First-principles data

When the reaction Cl* + AlMe2* → AlMe2Cl (ligand's removal by a reducing agent's fragment; following AlMe2Cl → AlMe2* + Cl*; the grafted Al is bonded to three Mo of the surface) on bare Mo(110) (1.12 nm² cell) is calculated with r2SCAN+rVV10 (remark: not checked against measurements), the overall reaction energy, products separated is 2.76 eV, the surface reaction energy excluding product desorption is 0.48 eV and the product desorption energy is 2.28 eV.

When the reaction Cu(dmap)* → Cu(CH3N(CH3)CH2CH(CH2)O)* + H* on Al-terminated θ-CuAl2(001) (dmap: 1-dimethylamino-2-propoxide) is calculated with RPBE//rev-vdW-DF2 (remark: this method puts whole depositions too far uphill), the ΔE_rxn (species adsorbed separately) is 0.28 eV.

We ran HSE06-D3(BJ)//r2SCAN+rVV10 on the reaction SiH2* → SiH* + H* (decomposition of an adsorbed fragment; the group's H moves to a surface Si atom that is bonded to its site) bridging neighbouring atoms of two dimers in one row (Si and Si) on otherwise clean Si(001)-2×1, with one C atom in the nearest like top site that isn't bonded to the site (2.36 nm² cell) (remark: not checked against measurements; a state with two lone dangling bonds may have a lower, spin-polarized form) and found that its reaction energy ΔE is 0.10 eV.

We ran optB88-vdW//r2SCAN+rVV10 on the reaction O-H* + Hf(NMe2)4 → O-Hf(NMe2)3* + HNMe2 (Hf(NMe2)4 = tetrakis(dimethylamido)hafnium) at a full inhibitor layer of aniline (bound by aniline + OH* → C6H6N* + H2O; 2.7 per nm²), less one molecule per cell, on amorphous MoO₃ with an OH density of 4.1 nm⁻², as a model of native Mo oxide (1.46 nm² supercell) (remark: not checked against measurements; one patch of a glass that a learned potential made) and found that its ΔE_rxn (separated reactants → adsorbed products) is -3.13 eV and its overall energy change of reaction from isolated reactants to isolated products is -2.19 eV.

We ran RPBE//r2SCAN+rVV10 on the ligand transfer F* + Si(CH3)4 → CH3* + SiF(CH3)3, which hands CH3 to a top Ga atom (originally bonded to 3 F and 2 O) on fluorinated β-Ga₂O₃(010) with 11.6 F/nm² (1.37 nm² surface cell) (remark: not checked against measurements; the product has a lower form; the surface is metastable, as it has a lower form) and found that its ΔE_r from isolated reactants to desorbed products is 0.00 eV and its E_des of the gaseous product is 0.44 eV.

When the reaction Ru(C2H5)Cp(CO)* → RuCp(CO)* + C2H5* on Ru(10-11) is calculated with RPBE//rev-vdW-DF2 (remark: this method puts whole depositions too far uphill; a bond is so stretched that an adsorbate may be little more than its pieces), the ΔE_rxn (species adsorbed separately) is -0.66 eV.

When the dissociation of TaNF₄* into TaNF₃* and F* on N-terminated ε-TaN(101̄1) is calculated with RPBE//rev-vdW-DF2 (remark: this method puts whole depositions too far uphill), the ΔE_rxn (species adsorbed separately) is -0.93 eV.

We ran rev-vdW-DF2 on the reaction CHC(a) → C2(a) + H(a) on IrSi(011), Si termination, b < a < c axis convention (remark: not checked against measurements) and found that its ΔE_rxn (species adsorbed separately) is 0.80 eV.

We ran optB88-vdW//rev-vdW-DF2 on the reaction CH3C(CH3)CH3* → CH3C(CH2)CH3* + H* on Si-terminated tetragonal WSi2(112) (remark: not checked against measurements) and found that its ΔE_rxn (species adsorbed separately) is 0.28 eV.

We ran rev-vdW-DF2//r2SCAN+rVV10 on the reaction Mo(CO)6 → Mo(CO)5* + CO on H-terminated Si₀.₅Ge₀.₅(100)-(2×1) (one H per dimer atom) (1.22 nm² supercell) (remark: not checked against measurements; one random arrangement of the alloy) and found that its ΔE_rxn (separated reactants → adsorbed products) is 0.33 eV, its overall energy change of reaction from isolated reactants to isolated products is 0.52 eV and its by-product desorption energy is 0.19 eV.

When AlH₃(ads) → AlH₂(ads) + H(ads) on Al-terminated γ-TiAl(110) is calculated with optB88-vdW//rev-vdW-DF2 (remark: this method puts whole depositions too far uphill), the ΔE_rxn (species adsorbed separately) is -0.41 eV.

When the etch step HCl(g) → Cl (on 3 W) + H (on 3 W) (HCl breaking its H-Cl bond) on bare W(110) (1.13 nm² cell) is calculated with r2SCAN+rVV10 (remark: not checked against measurements), the reaction energy ΔE_r from the isolated reactants to the product is -3.03 eV.

We ran HSE06-D3(BJ)//r2SCAN+rVV10 on the ligand transfer F* + Si(CH3)4 → CH3* + SiF(CH3)3, which hands CH3 to a top Hf atom (originally bonded to 5 F and 3 O) on surface-fluorinated monoclinic HfO₂(1̄11) (F coverage: 18.3 atoms/nm²) (1.31 nm² surface cell) (remark: not checked against measurements; other bonds change too; the starting site has a lower form; the surface is metastable, as it has a lower form) and found that its ΔE_rxn (separated reactants → adsorbed products, before desorption) is 0.16 eV.

We ran r2SCAN on r2SCAN+rVV10 geometries on the reaction Ta-N + H2O → Ta-OH + H-N of one molecule with one Ta-N bond in amorphous Ta3N5 (at one 1.91 Å bond picked as typical, with the attacked Ta bonded to 4 N, and the leaving N to 3 Ta at angles of 109° and 133° to the bond) (remark: the same calculation in r2SCAN+rVV10 missed its lab check on reaction energies; a learned potential made the glass; other bonds change too; the search is unsure in glasses with a metal; the molecule splits at another bond first; the attacked bond doesn't fully break) and found that its energy change on reaction, starting from the free gas and the gas-free glass (negative when favoured) is -1.09 eV.

We ran rev-vdW-DF2//r2SCAN+rVV10 on the reaction Mg(C5H5)2(g) + H* → MgC5H5* + C5H6(g) (exchange with a surface group; the molecule's C atom bonds to the surface group's H atom, and the rest of the molecule stays on the surface) at a surface Al atom on H-terminated AlN(0001) (H coverage of 3/4 monolayer, surface supercell of 1.00 nm²) (remark: not checked against measurements; other bonds change too; the product isn't quite the equation's) and found that its reaction energy after desorption of the gaseous product, relative to the separated reactants is 0.90 eV and its product desorption energy is 3.34 eV.

We ran r2SCAN+rVV10 on the reaction N-H* + HfI4 → N-HfI3* + HI (first ligand exchange) on β-Si3N4(0001) with 6.0 NH2 and 6.0 NH per nm² (1.50 nm² cell) (remark: not checked against measurements) and found that its reaction energy after desorption of the gaseous product, relative to the separated reactants is -0.33 eV, its energy of reaction from isolated reactants to isolated products, at the best site identified is -1.02 eV, its ΔE_rxn from the separated reactants to the adsorbed products, prior to desorption is -1.01 eV and its product desorption energy is 0.68 eV.

When the etch step *PtCl + *Cl → PtCl2(g) (the Pt is an adatom, and takes Cl from the terrace) on Pt(111) with a terrace Cl density of 5.6 per nm² (1.07 nm² surface cell) is calculated with rev-vdW-DF2//r2SCAN+rVV10 (remark: not checked against measurements; its electronic state is in doubt; the open-shell product is less sure), the energy of reaction with the products at infinite separation is 2.90 eV, the E_des of the gaseous product is 3.01 eV and the product desorption energy, starting from its lowest-energy adsorption mode found is 3.29 eV.

We ran r2SCAN+rVV10 on the reaction Hf(NEtMe)4 → Hf(NEtMe)3* + NEtMe* (dissociative adsorption) on adsorbate-free Si(100) reconstructed p(2×2) with buckled dimers (1.18 nm² surface cell) (remark: not checked against measurements; other bonds change too) and found that its overall reaction energy, from the separated reactants to the product is -3.75 eV.

We ran rev-vdW-DF2//r2SCAN+rVV10 on the reaction [C4H10O2Si]H* + Hf(NMe2)4 → [C4H10O2Si]Hf(NMe2)3* + HNMe2 (Hf(NMe2)4 = tetrakis(dimethylamido)hafnium) at a full inhibitor layer of butyltrihydroxysilane (bound by Si(nBu)(OH)3 + H* → SiC4H11O2* + H2O; 2.8 per nm²), less one molecule per cell, on amorphous SiO₂ surface bearing 4.1 OH groups per nm² (1.45 nm² supercell) (remark: not checked against measurements; one patch of a glass that a learned potential made; the slab has a lower form) and found that its ΔE_rxn (separated reactants → adsorbed products) is -2.27 eV and its overall energy change of reaction from isolated reactants to isolated products is -1.29 eV.

We ran optB88-vdW//rev-vdW-DF2 on the reaction Al(iPr-amd)Cl* → AlCl* + iPr-amd* on Al/Ni-terminated NiAl(110) (iPr-amd: N,N'-diisopropylacetamidinate) (remark: this method puts whole depositions too far uphill) and found that its ΔE_rxn (species adsorbed separately) is 0.65 eV.

We ran r2SCAN+rVV10//rev-vdW-DF2 on the reaction Al(N(CH3)2)Cl2* → AlCl2* + N(CH3)2* on Al-terminated Al3Ta(110) (remark: this method puts whole depositions too far uphill) and found that its ΔE_rxn (species adsorbed separately) is 0.76 eV.

When the reaction Ru(chd)(CO)3 → Ru(chd)(CO)2* + CO (Ru(chd)(CO)3 = tricarbonyl(1,3-cyclohexadiene)ruthenium) on amorphous Al₂O₃ surface bearing 7.2 OH groups per nm² (1.11 nm² supercell) is calculated with rev-vdW-DF2//r2SCAN+rVV10 (remark: not checked against measurements; one patch of a glass that a learned potential made; other bonds change too; the slab has a lower form), the ΔE_rxn (separated reactants → adsorbed products) is 0.24 eV, the overall energy change of reaction from isolated reactants to isolated products is 0.47 eV and the by-product desorption energy is 0.23 eV.

We ran RPBE//rev-vdW-DF2 on cyclo[CH(SiH₂)CHCHCHCH](ads) → C5H5(ads) + SiH₂(ads) over Ni/Si-terminated NiSi (111) (remark: not checked against measurements) and found that its ΔE_rxn (species adsorbed separately) is -0.51 eV.

We ran r2SCAN+rVV10//rev-vdW-DF2 on the reaction H2* → 2 H* on Si/Ti-terminated C54-TiSi2(131) (axes a < b < c) (remark: not checked against measurements) and found that its ΔE_rxn (species adsorbed separately) is -0.08 eV.

We ran RPBE//rev-vdW-DF2 on the elementary step *SiIN(C(CH₃)(NCH(CH₃)₂))(CH(CH₃)₂) → *SiN(C(CH₃)(NCH(CH₃)₂))(CH(CH₃)₂) + *I on δ-Ni₂Si(100) (Ni-terminated, axes b < a < c) (remark: not checked against measurements; the surface itself rearranges) and found that its ΔE_rxn (species adsorbed separately) is -1.01 eV.

We ran optB88-vdW//rev-vdW-DF2 on HCl* → Cl* + H* on N-precovered Rh(111) (6.0 N/nm²) (surface cell area 1.01 nm²) (remark: not checked against measurements; the layer rearranges into a lower form than its reference; the layer has a lower arrangement that the search missed) and found that its ΔE_rxn (species adsorbed separately) is -0.55 eV.

When the reaction Pt(CH2)(CH3)(CO)2* → Pt(CH3)(CO)2* + CH2* on Si-terminated PtSi(011) (axes b < a < c) is calculated with RPBE//rev-vdW-DF2 (remark: this method puts whole depositions too far uphill), the ΔE_rxn (species adsorbed separately) is 0.23 eV.

When RuH* → Ru* + H* on Al-terminated RuAl(100) is calculated with optB88-vdW//rev-vdW-DF2 (remark: this method puts whole depositions too far uphill), the ΔE_rxn (species adsorbed separately) is 0.14 eV.

When the reaction Ta(CH3NCH2)(N(CH3)2)* → Ta(N(CH3)2)* + CH3NCH2* on Si-terminated TaSi2(10-12) is calculated with RPBE//rev-vdW-DF2 (remark: this method puts whole depositions too far uphill), the ΔE_rxn (species adsorbed separately) is -0.12 eV.

When the conversion of adsorbed CH₂CHO and adsorbed oxygen into adsorbed CH₂CO and adsorbed OH on Ir(111) is calculated with r2SCAN+rVV10//rev-vdW-DF2 (remark: not checked against measurements), the ΔE_rxn (species adsorbed separately) is -0.16 eV.

We ran rev-vdW-DF2//r2SCAN+rVV10 on the ligand transfer F* + Al(C2H5)3 → C2H5* + AlF(C2H5)2, which hands C2H5 to a top Zn atom (originally bonded to 4 F and 1 O) on fluorine-passivated wurtzite ZnO(101̄0) with 11.9 fluorine atoms per nm² (1.34 nm² surface cell) (remark: not checked against measurements; its electronic state is in doubt; the surface is metastable, as it has a lower form) and found that its ΔE_rxn (separated reactants → adsorbed products, before desorption) is -2.09 eV and its E_des of the gaseous product is 1.46 eV.

We ran r2SCAN+rVV10//rev-vdW-DF2 on cyclo[CH(SiCl₃)CHCHCHCH]* → cyclo[CH(SiCl₂)CHCHCHCH]* + Cl* on Ru/Si-terminated CsCl-type RuSi(110) (remark: not checked against measurements) and found that its ΔE_rxn (species adsorbed separately) is -0.76 eV.